DFT results

crystal & symmetry & method & remark & result \\
\hline
Zr2PdAu & P4/mmm & PBEsol & - & elastic constant C13 146.1 GPa; elastic constant C33 220.9 GPa; elastic constant C44 75.76 GPa; Drude plasma energy ħω_p averaged over directions 6.687 eV; basal-plane Drude plasma energy ħω_p 6.811 eV; c-axis unscreened plasma energy 6.432 eV \\
BaPt2Ni & R-3m & PBEsol & - & elastic constant C13 7.75 GPa; elastic constant C33 135.3 GPa; elastic constant C44 7.17 GPa; Drude plasma energy ħω_p averaged over directions 4.955 eV; basal-plane Drude plasma energy ħω_p 5.988 eV; c-axis unscreened plasma energy 1.393 eV \\
ScLuO3 & P-6m2, No. 187 & PBEsol & - & elastic constant C13 46.72 GPa; elastic constant C33 459.8 GPa; elastic constant C44 43.05 GPa; Poisson's ratio from the Hill-averaged bulk and shear moduli 0.307; longitudinal sound speed in the polycrystalline material 6.183 km/s; vt (polycrystal) 3.262 km/s \\
Mg2AuAg & P4/mmm, No. 123 & PBEsol & - & elastic constant C13 75.32 GPa; elastic constant C33 97.52 GPa; elastic constant C44 58.90 GPa; Drude plasma energy ħω_p averaged over directions 8.217 eV; c-axis unscreened plasma energy 8.201 eV; direction-averaged ρλ 9.428 10⁻¹⁶ Ω m² \\
BaPdSi2 & R-3m, No. 166 & PBEsol & - & elastic constant C13 41.94 GPa; elastic constant C33 105.2 GPa; elastic constant C44 44.46 GPa; Drude plasma energy ħω_p averaged over directions 4.133 eV; basal-plane Drude plasma energy ħω_p 4.646 eV; c-axis unscreened plasma energy 2.841 eV \\
SrZrNi2 & P4/mmm, No. 123 & HSE06 & - & elastic constant C13 29.93 GPa; elastic constant C33 142.0 GPa; elastic constant C44 19.58 GPa; Poisson's ratio from the Hill-averaged bulk and shear moduli 0.293; longitudinal sound speed in the polycrystalline material 4.353 km/s; vt (polycrystal) 2.354 km/s \\
CaMgPCl & R-3m, No. 166 & rVV10 & - & elastic constant C13 21.81 GPa; elastic constant C33 35.42 GPa; elastic constant C44 22.23 GPa; Poisson's ratio from the Hill-averaged bulk and shear moduli 0.244; longitudinal sound speed in the polycrystalline material 5.360 km/s; vt (polycrystal) 3.117 km/s \\
Y2SnS & R-3m, No. 166 & PBEsol & - & elastic constant C13 73.09 GPa; elastic constant C33 117.7 GPa; elastic constant C44 48.38 GPa; Poisson's ratio from the Hill-averaged bulk and shear moduli 0.358; longitudinal sound speed in the polycrystalline material 4.426 km/s; vt (polycrystal) 2.083 km/s \\
RbCuTe & P63/mmc, No. 194 & BEEF-vdW & - & elastic constant C13 9.55 GPa; elastic constant C33 36.08 GPa; elastic constant C44 12.07 GPa; Poisson's ratio from the Hill-averaged bulk and shear moduli 0.237; longitudinal sound speed in the polycrystalline material 3.215 km/s; vt (polycrystal) 1.887 km/s \\
Sc2GeS & R-3m, No. 166 & HSE06 & - & elastic constant C13 55.70 GPa; elastic constant C33 152.3 GPa; elastic constant C44 70.18 GPa; Poisson's ratio from the Hill-averaged bulk and shear moduli 0.245; longitudinal sound speed in the polycrystalline material 6.061 km/s; vt (polycrystal) 3.523 km/s \\
VPd2Ag & P4/mmm & PBEsol & - & elastic constant C13 143.8 GPa; elastic constant C33 236.5 GPa; elastic constant C44 79.72 GPa; Drude plasma energy ħω_p averaged over directions 5.663 eV; basal-plane Drude plasma energy ħω_p 5.993 eV; c-axis unscreened plasma energy 4.937 eV \\
CaIrMnSi2 & I-4m2, No. 119 & HSE06 & - & elastic constant C13 69.37 GPa; elastic constant C33 214.5 GPa; elastic constant C44 87.27 GPa; maximum site-projected spin moment 3.703 Bohr magnetons; Poisson's ratio from the Hill-averaged bulk and shear moduli 0.194; longitudinal sound speed in the polycrystalline material 5.212 km/s \\
Sc2Zn & I4/mmm, No. 139 & PBEsol & - & elastic constant C13 55.84 GPa; elastic constant C33 96.29 GPa; elastic constant C44 62.08 GPa; Drude plasma energy ħω_p averaged over directions 2.675 eV; basal-plane Drude plasma energy ħω_p 2.542 eV; c-axis unscreened plasma energy 2.925 eV \\
Na3LiTe2 & P-4m2 & PBEsol & - & elastic constant C13 14.05 GPa; elastic constant C33 36.69 GPa; elastic constant C44 10.44 GPa; Poisson's ratio from the Hill-averaged bulk and shear moduli 0.283; longitudinal sound speed in the polycrystalline material 3.425 km/s; vt (polycrystal) 1.883 km/s \\
TlAlPAs & R3m, No. 160 & r2SCAN & - & elastic constant C13 33.41 GPa; elastic constant C33 127.2 GPa; elastic constant C44 30.03 GPa; Poisson's ratio from the Hill-averaged bulk and shear moduli 0.272; longitudinal sound speed in the polycrystalline material 4.462 km/s; vt (polycrystal) 2.495 km/s \\
AlGa2PAs2 & I-4m2 & PBEsol & - & elastic constant C13 54.29 GPa; elastic constant C33 117.2 GPa; elastic constant C44 56.35 GPa; Poisson's ratio from the Hill-averaged bulk and shear moduli 0.252; empirical Vickers hardness estimate 6.731 GPa; longitudinal sound speed in the polycrystalline material 5.529 km/s \\
Cd6MgS7 & R3m, No. 160 & PBEsol & - & elastic constant C13 43.14 GPa; elastic constant C33 95.42 GPa; elastic constant C44 15.30 GPa; Poisson's ratio from the Hill-averaged bulk and shear moduli 0.367; longitudinal sound speed in the polycrystalline material 4.333 km/s; vt (polycrystal) 1.983 km/s \\
LiAlSe2 & R-3m & PBEsol & - & elastic constant C13 19.70 GPa; elastic constant C33 82.53 GPa; elastic constant C44 28.82 GPa; Poisson's ratio from the Hill-averaged bulk and shear moduli 0.207; longitudinal sound speed in the polycrystalline material 4.929 km/s; vt (polycrystal) 2.997 km/s \\
Mo2GaC & R3m, No. 160 & PBEsol & - & elastic constant C13 165.0 GPa; elastic constant C33 353.3 GPa; elastic constant C44 145.2 GPa; Drude plasma energy ħω_p averaged over directions 5.099 eV; basal-plane Drude plasma energy ħω_p 5.783 eV; c-axis unscreened plasma energy 3.333 eV \\
CaY2Cu & P4/mmm, No. 123 & PBEsol & - & elastic constant C13 27.57 GPa; elastic constant C33 59.37 GPa; elastic constant C44 20.33 GPa; Drude plasma energy ħω_p averaged over directions 2.695 eV; basal-plane Drude plasma energy ħω_p 2.726 eV; c-axis unscreened plasma energy 2.631 eV \\
Ag2ZnIn & R3m & PBEsol & - & elastic constant C13 55.80 GPa; elastic constant C33 69.69 GPa; elastic constant C44 7.61 GPa; Drude plasma energy ħω_p averaged over directions 7.637 eV; basal-plane Drude plasma energy ħω_p 7.856 eV; c-axis unscreened plasma energy 7.178 eV \\
NbO & R-3m & PBEsol & - & elastic constant C13 116.5 GPa; elastic constant C33 569.1 GPa; elastic constant C44 168.5 GPa; Poisson's ratio from the Hill-averaged bulk and shear moduli 0.272; longitudinal sound speed in the polycrystalline material 7.441 km/s; vt (polycrystal) 4.163 km/s \\
YRhH6 & R-3m, No. 166 & PBEsol & - & elastic constant C13 48.25 GPa; elastic constant C33 130.0 GPa; elastic constant C44 42.86 GPa; Poisson's ratio from the Hill-averaged bulk and shear moduli 0.248; longitudinal sound speed in the polycrystalline material 5.396 km/s; vt (polycrystal) 3.124 km/s \\
Ba2CuAl & R3m & PBEsol & - & elastic constant C13 8.10 GPa; elastic constant C33 13.00 GPa; elastic constant C44 3.00 GPa; Drude plasma energy ħω_p averaged over directions 2.270 eV; basal-plane Drude plasma energy ħω_p 2.486 eV; c-axis unscreened plasma energy 1.758 eV \\
MoPt2Cu & P4/mmm, No. 123 & PBEsol & - & elastic constant C13 198.8 GPa; elastic constant C33 338.9 GPa; elastic constant C44 144.6 GPa; Poisson's ratio from the Hill-averaged bulk and shear moduli 0.293; longitudinal sound speed in the polycrystalline material 5.078 km/s; vt (polycrystal) 2.747 km/s \\
YScGaN3 & P3m1, No. 156 & PBEsol & - & elastic constant C13 100.1 GPa; elastic constant C33 378.9 GPa; elastic constant C44 79.66 GPa; Poisson's ratio from the Hill-averaged bulk and shear moduli 0.319; longitudinal sound speed in the polycrystalline material 7.178 km/s; vt (polycrystal) 3.703 km/s \\
TaPt2Al & P4/mmm, No. 123 & vdW-DF3-opt1 & - & elastic constant C13 214.9 GPa; elastic constant C33 271.7 GPa; elastic constant C44 125.0 GPa; Poisson's ratio from the Hill-averaged bulk and shear moduli 0.368; longitudinal sound speed in the polycrystalline material 4.402 km/s; vt (polycrystal) 2.013 km/s \\
Fe3Ni3SbAs2 & P-62m & PBEsol & not the ground state & elastic constant C13 124.3 GPa; elastic constant C33 180.7 GPa; elastic constant C44 27.00 GPa; maximum phonon frequency at Γ (simulation cell) 312.9 cm^-1; maximum site-projected spin moment 2.255 Bohr magnetons; Poisson's ratio from the Hill-averaged bulk and shear moduli 0.393 \\
Hf2AlN & R-3m, No. 166 & PBEsol & - & elastic constant C13 100.4 GPa; elastic constant C33 258.4 GPa; elastic constant C44 89.97 GPa; Drude plasma energy ħω_p averaged over directions 4.305 eV; basal-plane Drude plasma energy ħω_p 4.326 eV; c-axis unscreened plasma energy 4.262 eV \\
ZrSnPtS6 & P3m1, No. 156 & optPBE-vdW & - & elastic constant C13 11.58 GPa; elastic constant C33 25.74 GPa; elastic constant C44 8.72 GPa; Poisson's ratio from the Hill-averaged bulk and shear moduli 0.234 \\
Co5In & P-62m, No. 189 & PBEsol & - & elastic constant C13 127.5 GPa; elastic constant C33 354.5 GPa; elastic constant C44 78.97 GPa; maximum site-projected spin moment 1.526 Bohr magnetons; Poisson's ratio from the Hill-averaged bulk and shear moduli 0.330; longitudinal sound speed in the polycrystalline material 5.414 km/s \\
K2TeCl4 & I4/mmm, No. 139 & BEEF-vdW & - & elastic constant C13 5.16 GPa; elastic constant C33 21.23 GPa; elastic constant C44 3.94 GPa; Poisson's ratio from the Hill-averaged bulk and shear moduli 0.296; longitudinal sound speed in the polycrystalline material 2.866 km/s; vt (polycrystal) 1.542 km/s \\